[G0W0@ωB97X-D3(BJ)//ωB97X-D3(BJ)] gaseous B(SiH3)Cl2, name: dichloro(silyl)borane (remark: not checked against measurements): binding energy of occupied level 9 (counted from the highest, with levels of like energy grouped) = 25.6 eV, binding energy of occupied level 10 (counted from the highest, with levels of like energy grouped) = 26.5 eV